{"formula": "CuNi3Y2Si4", "sg": "P-4m2, #115", "xc": "r2SCAN", "heat of formation [eV atom⁻¹]": -0.81}
{"formula": "Rb2LiTaSe4", "sg": "Fddd", "xc": "r2SCAN+rVV10", "heat of formation [eV atom⁻¹]": -1.30}
{"formula": "Ta4Cr2Ge3C3", "sg": "C2/c", "xc": "r2SCAN", "heat of formation [eV atom⁻¹]": -0.35}
{"formula": "ScNiCsF6", "sg": "Imma, #74", "xc": "r2SCAN+U", "heat of formation [eV atom⁻¹]": -3.39}
{"formula": "Mg2VIr3", "sg": "Cmmm", "xc": "r2SCAN", "heat of formation [eV atom⁻¹]": -0.53}
{"formula": "SrC4O4·3H2O", "sg": "P-1, #2", "xc": "r2SCAN+rVV10", "heat of formation [eV atom⁻¹]": -1.18}
{"formula": "KCaC2O6", "sg": "C2/c, #15", "xc": "r2SCAN", "heat of formation [eV atom⁻¹]": -1.95}
{"formula": "AuPtBa2", "sg": "Fm-3m, #225", "xc": "r2SCAN", "heat of formation [eV atom⁻¹]": -0.80}
{"formula": "C9H11CuNO3", "sg": "P-1, #2", "xc": "r2SCAN+rVV10", "heat of formation [eV atom⁻¹]": -0.28}
{"formula": "CoZnF5", "sg": "C2/c, #15", "xc": "r2SCAN+U", "heat of formation [eV atom⁻¹]": -2.30}
{"formula": "In2AgRh2Mg5", "sg": "P4/mbm, #127", "xc": "r2SCAN", "heat of formation [eV atom⁻¹]": -0.30}
{"formula": "BiInAg", "sg": "Immm, #71", "xc": "r2SCAN+rVV10", "heat of formation [eV atom⁻¹]": 0.06}
{"formula": "InPtRuSc", "sg": "F-43m, #216", "xc": "r2SCAN", "heat of formation [eV atom⁻¹]": -0.75}
{"formula": "C4H5ClN2O4", "sg": "P21/c, #14", "xc": "r2SCAN+rVV10", "heat of formation [eV atom⁻¹]": -0.07}
{"formula": "AuCu3-type Tl3La", "xc": "r2SCAN", "heat of formation [eV atom⁻¹]": -0.43, "observed": "formation enthalpy -43.27 kcal/mol (AuCu3 type, 298 K, DTA)"}
{"formula": "Pd2Hf3Si3", "sg": "Cmcm, #63", "xc": "r2SCAN", "heat of formation [eV atom⁻¹]": -0.91}
{"formula": "UBa2Na3S6", "sg": "C2/m, #12", "xc": "r2SCAN+rVV10", "heat of formation [eV atom⁻¹]": -1.84}
{"formula": "InCdF3", "sg": "C2/m, #12", "xc": "r2SCAN+rVV10", "heat of formation [eV atom⁻¹]": -2.22}
{"formula": "AgCuRh2Sc4", "sg": "R-3m, #166", "xc": "r2SCAN", "heat of formation [eV atom⁻¹]": -0.64}
{"formula": "AgNi3La6", "sg": "P21/m, #11", "xc": "r2SCAN", "heat of formation [eV atom⁻¹]": -0.18}
{"formula": "ScCoIrIn", "sg": "F-43m", "xc": "r2SCAN", "heat of formation [eV atom⁻¹]": -0.50}
{"formula": "HgC4N2H4Br2", "sg": "C2/m, #12", "xc": "r2SCAN+rVV10", "heat of formation [eV atom⁻¹]": -0.11}
{"formula": "Ga2LaSr", "sg": "Amm2, #38", "xc": "r2SCAN", "heat of formation [eV atom⁻¹]": -0.56}
{"formula": "Li2MnIrO6", "sg": "C2", "xc": "r2SCAN+U", "heat of formation [eV atom⁻¹]": -1.56}
{"formula": "NaTl3Cl6", "sg": "P21/c", "xc": "r2SCAN+rVV10", "heat of formation [eV atom⁻¹]": -1.32}
{"formula": "ScCdLiBr6", "sg": "P-31c, #163", "xc": "r2SCAN+rVV10", "heat of formation [eV atom⁻¹]": -1.57}
{"formula": "AlVHf", "sg": "Imma, #74", "xc": "r2SCAN", "heat of formation [eV atom⁻¹]": -0.34}
{"formula": "Cu2NaK3P2", "sg": "Pm, #6", "xc": "r2SCAN", "heat of formation [eV atom⁻¹]": -0.43}
{"formula": "NpCd2CuO6", "sg": "C2/m, #12", "xc": "r2SCAN+U", "heat of formation [eV atom⁻¹]": -1.95}
{"formula": "Pt5RhB3", "sg": "C2/m, #12", "xc": "r2SCAN", "heat of formation [eV atom⁻¹]": -0.25}
{"formula": "IrCaF6", "sg": "C2/m, #12", "xc": "r2SCAN", "heat of formation [eV atom⁻¹]": -2.64}
{"formula": "C4H32Ca3O26P2", "sg": "P-1, #2", "xc": "r2SCAN+rVV10", "heat of formation [eV atom⁻¹]": -1.40}